At the DFT-PBEsol level, ordered Ba₀.₅Sr₀.₅ZrO₃ (space group No. 160) (remark: doubtful: the result may have an error that comes from the set-up or the analysis) shows an electron effective mass of 0.59 mₑ.
According to DFT (LDA), CoPt₃GeSi₃ (space group No. 6) (-2.4% equibiaxial strain in (010)) has an electronic DOS in a window of about ±0.2 eV centered on the Fermi energy of 0.274 states/eV per atom.